[PBE+D3(BJ)] HfSnSe2Te2 (space group P-6m2), at 3 GPa: volume = 25.0 Å^3/atom
[PET-OMat-S (machine-learned potential)] Ge2STe (space group Pm), +0.8% biaxial strain in the (001) plane: volume = 27.2 Å^3/atom